DFT results

formula & space group & case & method & remark & result \\
\hline
(01-18)-oriented Hf2LaSrN4 surface & R-3m, rhombohedral & - & r²SCAN & - & workfunction 1.65 eV \\
(0001)-oriented In6CuRh5 surface & P-3m1, trigonal & - & r²SCAN+rVV10 & - & surface energy per unit area 1.17 J/m2 \\
ScYLaSrO5Cl & P4/nmm, tetragonal & - & r²SCAN+rVV10 & - & K_0 108 GPa \\
TiTa2ON4 & Cmcm & (001) surface & r²SCAN & may be polar & surface energy per unit area 1.95 J/m2 \\
Al2BaSb2 & P63/mmc, hexagonal & - & r²SCAN+rVV10 & - & V/N 31.5 Å³/atom \\
(120)-oriented BiSnLa4ON surface & Pmn21, orthorhombic & - & r²SCAN & on (120), N next to La, H to N & DFT-r2SCAN energy of side-by-side NH3 dissociation products -1.10 eV \\
Bi2CuNi & P-3m1, trigonal & - & r²SCAN & - & K_0 88 GPa \\
SiC2H3F3 & Pma2, orthorhombic & - & r²SCAN+rVV10 & - & density 1.97 g/cc; energy relative to the most stable decomposition products 62 meV atom⁻¹; energy of cohesion 4.80 eV per atom \\
(33-1)-oriented high-temperature YBO3 surface & C2/c, monoclinic & - & r²SCAN & - & surface energy per unit area 0.76 J/m2 \\
LiNa2Si3B3 & P63/mcm, hexagonal & face: (0 0 1) & r²SCAN & - & A({0001})/A_total from the Wulff construction 40 % \\
(110)-oriented IrPS surface & P213, cubic & - & r²SCAN+rVV10 & - & surface energy per unit area 2.39 J/m2 \\
LiSrCaMg2AlN4 & C2/m & - & r²SCAN & - & density 3.44 g/cc; energy relative to the most stable decomposition products 53 meV atom⁻¹; energy of cohesion 4.16 eV per atom \\
PdCd7Ag16Ge8S32 & P1, triclinic & NM calculation & r²SCANh & - & calculated energy gap 1.00 eV \\
TiCd3 & P-6m2 & - & r²SCAN+rVV10 & - & V/N 19.8 Å³/atom \\
Hf3MgC2N2 & R-3m, rhombohedral & - & r²SCAN & - & V/N 11.9 Å³/atom \\
Sn2OsCoNb2 & I-42d, tetragonal & - & GGA-PBEsol & - & K_0 175 GPa \\
(001)-oriented RhTeBr surface & Pmmn, orthorhombic & - & r²SCAN+rVV10 & - & workfunction 6.08 eV \\
Al7Pd16Y6 & Fm-3m, cubic & species: O2 & r²SCAN & - & negative of the reaction energy for O2 uptake 11.63 eV per molecule; O2 uptake by weight in the first reaction step 1.0 % \\
Mo3HgTe3 & P63/m, hexagonal & - & BEEF-vdW & - & density 6.03 g/cc \\
VRb2Se3 & C2/m, monoclinic & - & r²SCAN+rVV10 & - & largest local moment 0.49 Bohr magnetons; magnetization 0.00 T; energy gain of the FM state over the most stable alternative spin configuration -91 meV per magnetic atom \\
Ba3OTe2 & Pnma, orthorhombic & - & r²SCAN+rVV10 & - & rigidity modulus 18 GPa; E 45 GPa \\
Ag23SbBAs7S32 & Cm, monoclinic & - & r²SCANh & - & formation energy per atom -0.18 eV per atom \\
Mn6TiGe6 & P6/mmm, hexagonal & - & r²SCAN & - & K_0 142 GPa \\
sinoite (Si2ON2) & - & - & r²SCAN & - & surface energy weighted by Wulff facet area fractions 2.30 J/m2 \\